Crystal	Symmetry	Method	Shear elastic modulus [GPa]	E-modulus [GPa]	Negative ratio of transverse to axial strain	Calculated density [g cm⁻³]	Bulk modulus [GPa]	Elastic anisotropy (universal index)
monoclinic intermetallic Mg2RhSn2	C2/m, monoclinic	r²SCAN	17.8	48.8	0.37	6.03	61.9	1.7